Simulation summary

We ran r2SCAN on ScFeRh4Al2 (P4/mmm) and found that its EFG V_zz (Rh) is 2.44 ×10²¹ V/m² and its η of the EFG at Rh is 0.36. We ran r2SCAN on La2NiPdP2 (P-6m2) and found that its bulk elastic modulus is 111 GPa. We ran r²SCAN with spin–orbit coupling on Rb2U2O7 (P2_1/c) and found that its spin splitting of the valence band is 0.00 meV, its spin-splitting parameter α of the valence band is 0.00 eV Å, its conduction-band spin splitting Δ_c is 0.00 meV and its conduction-band spin-splitting coefficient α is 0.00 eV Å. When Ba2Ga2Al3 (C2/m) is calculated with r2SCAN, the Bader volume averaged over Ba sites is 30.4 Å³, the Bader volume averaged over Ga sites is 32.8 Å³ and the Bader volume averaged over Al sites is 23.0 Å³. We ran r2SCAN on the 119Sn Mössbauer spectrum of Fe3Cr2Sn(PO4)6 (P1) and found that its Sn isomer shift δ (vs. CaSnO3 or SnO2) is -0.23 mm/s, its quadrupolar splitting for Sn is -0.33 mm/s, its EFG V_zz (Sn) is 3.85 ×10²¹ V/m² and its η of the EFG at Sn is 0.48. We ran r2SCAN on Ti9InAl2 (P4/mmm) and found that its aluminum 3p occupation number per atom is 2.6 and its occupied Al 3p band centre relative to E_F is -2.49 eV. When Sr2Pt2Ag (C2/c) is calculated with r2SCAN, the EFG V_zz (Sr) is 6.11 ×10²¹ V/m², the η of the EFG at Sr is 0.52, the absolute value of the nuclear quadrupole coupling constant of strontium is 45.1 MHz, the highest zero-field quadrupole resonance frequency of the Sr nuclei is 7.35 MHz, the EFG V_zz (Ag) is -11.6 ×10²¹ V/m² and the η of the EFG at Ag is 0.24. We ran r²SCAN+rVV10 on K3CmBr6 (P21/c) and found that its M_tot is 7 μB per formula unit and its μ_0M is 0.23 T. When BaAg2NpBr8 (P-1) is calculated with r²SCAN+rVV10, the effective mass of electrons at an angle of 20° to [1−1−1] is 13 m_e, the effective mass of electrons at an angle of 18° to [1−11] is 16 m_e and the effective mass of electrons at an angle of 11° to [110] is 47 m_e. We ran r²SCAN+U on Ba2La2MnW2O12 (R-3m) and found that its Weiss constant θ is -22 K. When V4C2As (Pnma) is calculated with r2SCAN, the Bader volume averaged over V sites is 9.3 Å³, the Bader volume averaged over C sites is 11.1 Å³ and the Bader volume averaged over As sites is 18.6 Å³. When Ca2YScS4 (P2/m) is calculated with r2SCAN, the bare plasma frequency ω_pl is 4.24 eV, the RMS Fermi velocity is 6.14 ×10⁵ m/s, the electrical resistivity times electron MFP is 17.6 ×10⁻¹⁶ Ω m², the smallest intraband plasma frequency is 3.46 eV, the largest intraband plasma frequency is 4.66 eV and the ρλ along the most favorable axis is 14.9 ×10⁻¹⁶ Ω m². We ran r2SCAN on La2Au4Zn5 (Fmmm) and found that its elastic stiffness C11 is 146 GPa, its elastic stiffness C12 is 75.9 GPa, its elastic stiffness C13 is 76.4 GPa, its elastic stiffness C22 is 129 GPa, its elastic stiffness C23 is 72.4 GPa and its elastic stiffness C33 is 152 GPa. We ran r2SCAN on Ba4SnBi (I41/amd) and found that its D(E_F) with spin-orbit interaction is 0.34 per eV per atom. We ran r²SCAN with spin–orbit coupling on LaCo2Ge2 (I4/mmm) and found that its Co orbital moment for magnetization along [1 −1 0] is 0.071 μB and its Co orbital moment for magnetization along [110] is 0.055 μB. We ran r2SCAN on ScCu5Zn2 (P4/mmm) and found that its lightness in the CIE L*a*b* color space is 76, its CIELAB red-green coordinate a* is 12, its yellowness (b*) is 4 and its metric chroma C*_ab is 13.